Relaxed structures from a DFT study of the reaction Si-H* + Cu(hfac)(vtms) → Si-Cu(vtms)* + Hhfac (ligand exchange on a hydrogen-ended surface; vtms = vinyltrimethylsilane) on Si(100)-(2×1), with one H on each dimer atom

They can include metastable forms, forms that only their symmetry keeps from distorting, and reference structures, such as a clean host or a free molecule. Many lattices were held, and may come from another functional. Learned potentials proposed many of the starting structures, and made any amorphous part.

A slab (10 C, 1 Cu, 6 F, 37 H, 2 O and 57 Si atoms), relaxed in r2SCAN+rVV10 with the first 32 atoms held:
113
Lattice="10.8715 0 0 0 10.8715 0 0 0 27.5" pbc="T T F"
H 0.806 0.806 6.005
H 6.239 0.804 6
H 1.912 1.912 6.005
H 7.35 1.914 6
H 3.524 3.524 6.005
H 8.957 3.522 6
H 4.63 4.63 6.005
H 10.068 4.632 6
H 0.804 6.239 6
H 6.242 6.242 6.005
H 7.348 7.348 6.005
H 1.914 7.35 6
H 3.522 8.957 6
H 8.959 8.959 6.005
H 4.632 10.068 6
H 10.066 10.066 6.005
Si 0 0 6.928
Si 5.436 0 6.928
Si 2.718 2.718 6.928
Si 8.154 2.718 6.928
Si 0 5.436 6.928
Si 5.436 5.436 6.928
Si 2.718 8.154 6.928
Si 8.154 8.154 6.928
Si 4.077 1.359 8.287
Si 9.513 1.359 8.287
Si 1.359 4.077 8.287
Si 6.795 4.077 8.287
Si 4.077 6.795 8.287
Si 9.513 6.795 8.287
Si 1.359 9.513 8.287
Si 6.795 9.513 8.287
Si 8.132 0.023 9.642
Si 5.459 2.696 9.643
Si 10.847 2.741 9.64
Si 8.178 5.411 9.64
Si 2.695 5.46 9.643
Si 0.025 8.13 9.643
Si 5.411 8.177 9.64
Si 2.742 10.848 9.64
Si 1.359 1.358 10.91
Si 4.078 4.079 10.917
Si 6.793 6.793 10.908
Si 9.515 9.512 10.915
Si 6.796 1.36 11.081
Si 9.513 4.077 11.08
Si 1.361 6.795 11.085
Si 4.074 9.51 11.08
Si 2.712 2.719 12.223
Si 5.439 5.439 12.232
Si 8.151 8.149 12.22
Si 0.006 10.87 12.229
Si 8.157 2.718 12.482
Si 0.001 5.433 12.482
Si 2.718 8.155 12.49
Si 5.433 10.869 12.474
Si 9.598 1.284 13.716
Si 3.993 1.43 13.706
Si 1.433 3.996 13.724
Si 6.724 4.155 13.723
Si 4.156 6.719 13.728
Si 9.432 6.87 13.713
Si 6.87 9.434 13.708
Si 1.282 9.591 13.732
Si 2.216 0.51 14.948
Si 4.922 3.222 14.913
Si 3.224 4.926 14.938
Si 7.652 5.943 14.947
Si 5.953 7.647 14.941
Si 10.352 8.66 14.933
Si 8.654 10.37 14.919
Si 0.507 2.209 14.951
H 2.624 0.139 16.334
H 0.123 2.591 16.341
H 5.29 2.829 16.3
H 2.856 5.292 16.338
H 8.034 5.576 16.345
H 5.597 8.029 16.342
H 10.717 8.251 16.321
H 8.25 10.765 16.294
H 5.662 0.288 17.001
H 7.402 2.86 17.299
F 0.152 10.687 17.743
H 4.263 9.354 17.886
H 8.386 1.583 18.034
C 5.581 0.201 18.091
C 7.668 2.38 18.247
H 4.458 3.32 18.344
Cu 6.719 9.557 18.627
C 4.803 10.012 18.563
O 8.589 10.034 18.572
F 1.04 9.004 18.787
C 0.038 9.897 18.822
H 8.169 3.126 18.866
C 9.52 9.244 18.881
Si 6.175 1.669 19.115
C 4.767 2.889 19.299
O 7.023 7.784 19.302
C 9.414 7.924 19.313
C 8.172 7.316 19.516
H 10.313 7.367 19.534
H 4.467 9.98 19.599
H 3.895 2.393 19.738
F 7.104 5.211 19.759
F 9.271 5.214 19.852
F 0.22 10.671 19.908
H 5.053 3.711 19.96
C 8.166 5.919 20.153
H 7.537 0.427 20.803
C 6.645 1.061 20.823
H 5.836 0.496 21.298
H 6.865 1.915 21.473
F 8.111 6.03 21.494

A slab (10 C, 1 Cu, 6 F, 37 H, 2 O and 57 Si atoms), relaxed in r2SCAN+rVV10 with the first 32 atoms held:
113
Lattice="10.8715 0 0 0 10.8715 0 0 0 27.5" pbc="T T F"
H 0.806 0.806 6.006
H 6.239 0.804 6
H 1.912 1.912 6.006
H 7.35 1.914 6
H 3.524 3.524 6.006
H 8.957 3.522 6
H 4.63 4.63 6.006
H 10.068 4.632 6
H 0.804 6.239 6
H 6.242 6.242 6.006
H 7.348 7.348 6.006
H 1.914 7.35 6
H 3.522 8.957 6
H 8.959 8.959 6.006
H 4.632 10.068 6
H 10.066 10.066 6.006
Si 0 0 6.928
Si 5.436 0 6.928
Si 2.718 2.718 6.928
Si 8.154 2.718 6.928
Si 0 5.436 6.928
Si 5.436 5.436 6.928
Si 2.718 8.154 6.928
Si 8.154 8.154 6.928
Si 4.077 1.359 8.287
Si 9.513 1.359 8.287
Si 1.359 4.077 8.287
Si 6.795 4.077 8.287
Si 4.077 6.795 8.287
Si 9.513 6.795 8.287
Si 1.359 9.513 8.287
Si 6.795 9.513 8.287
Si 8.131 0.024 9.643
Si 5.461 2.693 9.639
Si 10.849 2.741 9.645
Si 8.178 5.412 9.641
Si 2.696 5.458 9.643
Si 0.022 8.13 9.641
Si 5.413 8.177 9.644
Si 2.741 10.848 9.642
Si 1.362 1.358 10.917
Si 4.079 4.071 10.912
Si 6.795 6.791 10.914
Si 9.513 9.513 10.914
Si 6.796 1.363 11.083
Si 9.512 4.078 11.084
Si 1.355 6.794 11.079
Si 4.075 9.514 11.082
Si 0.002 0 12.229
Si 2.724 2.715 12.232
Si 5.44 5.425 12.226
Si 8.155 8.152 12.225
Si 5.433 0.006 12.479
Si 8.153 2.723 12.487
Si 10.87 5.437 12.485
Si 2.711 8.153 12.478
Si 9.593 1.287 13.716
Si 4.005 1.436 13.732
Si 1.44 4.002 13.719
Si 6.717 4.153 13.735
Si 4.145 6.708 13.701
Si 9.433 6.874 13.726
Si 6.868 9.439 13.708
Si 1.28 9.588 13.725
Si 2.213 0.503 14.943
Si 0.518 2.207 14.928
Si 3.227 4.929 14.943
Si 7.639 5.955 14.941
Si 5.93 7.643 14.903
Si 10.355 8.67 14.943
Si 8.654 10.373 14.921
Si 4.93 3.224 14.958
H 2.569 0.13 16.345
H 0.175 2.584 16.328
H 2.846 5.32 16.333
H 5.525 8.002 16.289
H 10.721 8.305 16.347
H 8.262 10.764 16.302
H 5.301 2.851 16.354
H 7.999 5.629 16.351
F 8.374 2.957 16.849
H 5.284 10.266 16.929
H 7.692 8.518 17.335
H 6.185 0.585 17.88
C 5.444 10.654 17.941
C 8.797 3.103 18.118
F 9.661 4.13 18.148
H 4.5 0.216 18.282
H 4.56 7.466 18.294
C 7.637 8.621 18.424
O 8.61 0.814 18.493
C 9.401 1.785 18.624
H 9.377 7.336 18.635
F 7.732 3.444 18.86
Cu 9.077 9.866 18.928
C 8.64 7.96 19.137
Si 6.026 9.319 19.11
C 10.69 1.777 19.156
H 0.377 2.7 19.2
C 4.784 7.927 19.261
C 0.407 0.603 19.636
O 10.805 10.308 19.65
H 3.843 8.294 19.682
H 5.164 7.142 19.922
F 2.582 10.561 19.879
F 2.432 1.848 19.995
H 8.554 7.798 20.212
C 1.798 0.7 20.283
H 7.019 0.027 20.763
C 6.35 10.033 20.809
H 5.409 10.369 21.259
H 6.79 9.297 21.488
F 1.686 0.618 21.62

A slab (5 C, 1 Cu, 35 H and 57 Si atoms), relaxed in r2SCAN+rVV10 with the first 32 atoms held:
98
Lattice="10.8715 0 0 0 10.8715 0 0 0 27.5" pbc="T T F"
H 0.806 0.806 6.005
H 6.239 0.804 6
H 1.912 1.912 6.005
H 7.35 1.914 6
H 3.524 3.524 6.005
H 8.957 3.522 6
H 4.63 4.63 6.005
H 10.068 4.632 6
H 0.804 6.239 6
H 6.242 6.242 6.005
H 7.348 7.348 6.005
H 1.914 7.35 6
H 3.522 8.957 6
H 8.959 8.959 6.005
H 4.632 10.068 6
H 10.066 10.066 6.005
Si 0 0 6.928
Si 5.436 0 6.928
Si 2.718 2.718 6.928
Si 8.154 2.718 6.928
Si 0 5.436 6.928
Si 5.436 5.436 6.928
Si 2.718 8.154 6.928
Si 8.154 8.154 6.928
Si 4.077 1.359 8.287
Si 9.513 1.359 8.287
Si 1.359 4.077 8.287
Si 6.795 4.077 8.287
Si 4.077 6.795 8.287
Si 9.513 6.795 8.287
Si 1.359 9.513 8.287
Si 6.795 9.513 8.287
Si 8.129 0.024 9.642
Si 5.458 2.694 9.641
Si 10.849 2.742 9.642
Si 8.177 5.412 9.642
Si 2.694 5.46 9.643
Si 0.021 8.13 9.64
Si 5.413 8.176 9.643
Si 2.747 10.846 9.639
Si 1.366 1.359 10.905
Si 4.076 4.075 10.914
Si 6.797 6.795 10.915
Si 9.51 9.51 10.912
Si 6.792 1.36 11.082
Si 9.511 4.078 11.083
Si 1.356 6.796 11.081
Si 4.079 9.513 11.084
Si 0.006 0 12.21
Si 2.715 2.718 12.229
Si 5.437 5.433 12.226
Si 8.147 8.159 12.233
Si 8.157 2.712 12.48
Si 10.865 5.443 12.484
Si 2.712 8.157 12.48
Si 5.441 10.867 12.488
Si 9.579 1.251 13.697
Si 3.996 1.43 13.721
Si 1.427 4.001 13.719
Si 6.722 4.152 13.721
Si 4.151 6.719 13.711
Si 9.433 6.885 13.727
Si 6.894 9.453 13.734
Si 1.268 9.591 13.715
Si 2.193 0.511 14.929
Si 0.483 2.205 14.915
Si 4.92 3.229 14.925
Si 3.22 4.933 14.929
Si 7.639 5.95 14.936
Si 5.937 7.655 14.924
Si 10.339 8.693 14.942
Si 8.634 10.404 15.02
H 2.554 0.139 16.33
H 0.098 2.569 16.317
H 5.281 2.86 16.331
H 2.852 5.306 16.329
H 8.006 5.575 16.337
H 5.544 8.011 16.322
H 10.76 8.278 16.317
Cu 8.202 0.489 16.996
H 5.407 10.656 17.005
H 7.609 8.547 17.917
H 6.767 2.287 17.96
C 5.084 10.709 18.051
H 4.657 0.831 18.217
H 4.276 9.981 18.174
C 7.72 1.955 18.372
H 8.512 2.702 18.388
C 7.223 8.648 18.936
C 7.847 0.741 18.999
H 6.474 7.864 19.083
Si 6.478 10.335 19.234
H 8.804 0.548 19.494
H 8.049 8.456 19.628
C 5.886 10.461 21.005
H 5.465 0.576 21.216
H 5.11 9.715 21.2
H 6.701 10.285 21.714

A slab (5 C, 1 Cu, 35 H and 57 Si atoms), relaxed in r2SCAN+rVV10 with the first 32 atoms held:
98
Lattice="10.8715 0 0 0 10.8715 0 0 0 27.5" pbc="T T F"
H 0.806 0.806 6.005
H 6.239 0.804 6
H 1.912 1.912 6.005
H 7.35 1.914 6
H 3.524 3.524 6.005
H 8.957 3.522 6
H 4.63 4.63 6.005
H 10.068 4.632 6
H 0.804 6.239 6
H 6.242 6.242 6.005
H 7.348 7.348 6.005
H 1.914 7.35 6
H 3.522 8.957 6
H 8.959 8.959 6.005
H 4.632 10.068 6
H 10.066 10.066 6.005
Si 0 0 6.928
Si 5.436 0 6.928
Si 2.718 2.718 6.928
Si 8.154 2.718 6.928
Si 0 5.436 6.928
Si 5.436 5.436 6.928
Si 2.718 8.154 6.928
Si 8.154 8.154 6.928
Si 4.077 1.359 8.287
Si 9.513 1.359 8.287
Si 1.359 4.077 8.287
Si 6.795 4.077 8.287
Si 4.077 6.795 8.287
Si 9.513 6.795 8.287
Si 1.359 9.513 8.287
Si 6.795 9.513 8.287
Si 8.129 0.024 9.642
Si 5.459 2.694 9.643
Si 10.849 2.741 9.64
Si 8.178 5.41 9.641
Si 2.694 5.459 9.642
Si 0.022 8.131 9.641
Si 5.413 8.177 9.64
Si 2.745 10.848 9.641
Si 1.36 1.358 10.909
Si 4.076 4.076 10.916
Si 6.796 6.795 10.91
Si 9.511 9.512 10.914
Si 6.793 1.359 11.084
Si 9.511 4.072 11.08
Si 1.358 6.795 11.08
Si 4.082 9.513 11.082
Si 10.868 0.005 12.222
Si 2.714 2.715 12.228
Si 5.436 5.44 12.225
Si 8.148 8.156 12.227
Si 8.158 2.71 12.485
Si 10.866 5.435 12.477
Si 2.718 8.158 12.476
Si 5.443 10.866 12.489
Si 9.575 1.254 13.723
Si 3.997 1.43 13.721
Si 1.426 3.999 13.717
Si 6.721 4.156 13.714
Si 4.154 6.725 13.716
Si 9.434 6.873 13.712
Si 6.894 9.444 13.731
Si 1.275 9.589 13.707
Si 2.197 0.506 14.93
Si 0.49 2.206 14.925
Si 4.918 3.237 14.915
Si 3.217 4.935 14.923
Si 7.644 5.948 14.932
Si 5.944 7.655 14.932
Si 10.346 8.678 14.916
Si 8.638 10.386 15.021
H 2.56 0.123 16.329
H 0.116 2.576 16.329
H 5.283 2.885 16.316
H 2.852 5.303 16.325
H 8.02 5.571 16.33
H 5.571 8.026 16.334
H 10.767 8.263 16.292
H 5.518 0.375 17.048
Cu 8.443 10.712 17.226
H 7.705 2.678 17.356
H 4.356 1.266 18.029
C 5.207 0.58 18.078
H 6.601 3.645 18.328
C 7.34 2.84 18.376
H 4.852 10.509 18.509
H 9.691 1.182 18.908
H 8.179 3.202 18.98
C 9.282 0.185 19.074
Si 6.59 1.295 19.109
C 7.933 10.849 19.217
H 10.014 10.276 19.274
H 7.627 9.838 19.505
C 5.974 1.63 20.844
H 5.167 2.37 20.823
H 5.579 0.722 21.31
H 6.77 2.019 21.484

A slab (5 C, 1 Cu, 35 H and 57 Si atoms), relaxed in r2SCAN+rVV10 with the first 32 atoms held:
98
Lattice="10.8715 0 0 0 10.8715 0 0 0 27.5" pbc="T T F"
H 0.806 0.806 6.005
H 6.239 0.804 6
H 1.912 1.912 6.005
H 7.35 1.914 6
H 3.524 3.524 6.005
H 8.957 3.522 6
H 4.63 4.63 6.005
H 10.068 4.632 6
H 0.804 6.239 6
H 6.242 6.242 6.005
H 7.348 7.348 6.005
H 1.914 7.35 6
H 3.522 8.957 6
H 8.959 8.959 6.005
H 4.632 10.068 6
H 10.066 10.066 6.005
Si 0 0 6.928
Si 5.436 0 6.928
Si 2.718 2.718 6.928
Si 8.154 2.718 6.928
Si 0 5.436 6.928
Si 5.436 5.436 6.928
Si 2.718 8.154 6.928
Si 8.154 8.154 6.928
Si 4.077 1.359 8.287
Si 9.513 1.359 8.287
Si 1.359 4.077 8.287
Si 6.795 4.077 8.287
Si 4.077 6.795 8.287
Si 9.513 6.795 8.287
Si 1.359 9.513 8.287
Si 6.795 9.513 8.287
Si 8.129 0.024 9.642
Si 5.458 2.694 9.641
Si 10.849 2.742 9.642
Si 8.177 5.412 9.641
Si 2.694 5.459 9.643
Si 0.021 8.13 9.64
Si 5.413 8.176 9.643
Si 2.747 10.846 9.639
Si 1.366 1.359 10.906
Si 4.076 4.075 10.914
Si 6.797 6.794 10.915
Si 9.51 9.51 10.912
Si 6.792 1.36 11.082
Si 9.511 4.077 11.083
Si 1.356 6.796 11.081
Si 4.079 9.513 11.084
Si 0.006 0 12.21
Si 2.715 2.718 12.229
Si 5.437 5.433 12.226
Si 8.147 8.159 12.232
Si 8.157 2.712 12.48
Si 10.865 5.443 12.484
Si 2.712 8.157 12.48
Si 5.441 10.867 12.488
Si 9.579 1.251 13.697
Si 3.996 1.429 13.722
Si 1.427 4.001 13.719
Si 6.722 4.151 13.721
Si 4.151 6.719 13.711
Si 9.433 6.885 13.727
Si 6.894 9.452 13.734
Si 1.269 9.591 13.715
Si 2.193 0.511 14.929
Si 0.483 2.205 14.915
Si 4.921 3.229 14.926
Si 3.22 4.932 14.929
Si 7.639 5.95 14.935
Si 5.937 7.655 14.923
Si 10.339 8.692 14.942
Si 8.635 10.403 15.019
H 2.553 0.138 16.331
H 0.098 2.569 16.317
H 5.283 2.86 16.331
H 2.852 5.306 16.329
H 8.006 5.574 16.337
H 5.544 8.011 16.321
H 10.76 8.278 16.316
Cu 8.202 0.475 17.001
H 5.404 10.647 16.997
H 7.631 8.545 17.925
H 6.772 2.28 17.963
C 5.082 10.704 18.043
H 4.661 0.83 18.207
H 4.269 9.982 18.169
C 7.723 1.944 18.377
H 8.518 2.688 18.395
C 7.216 8.638 18.934
C 7.843 0.728 19.003
H 6.46 7.854 19.05
Si 6.471 10.325 19.23
H 8.799 0.533 19.501
H 8.021 8.434 19.647
C 5.867 10.448 20.997
H 5.403 0.547 21.193
H 5.122 9.672 21.199
H 6.685 10.316 21.712
